DFT-r2SCAN run on zinc-blende ZnSe, aluminum on the zinc site (AlZn), charge +1, Td symmetry finished: ⟨d(Al–Se)⟩ (defect Al, 4 neighbors, 64-site cell, 1 k-point) = 2.412 Å, net spin magnetic moment = 0 Bohr magnetons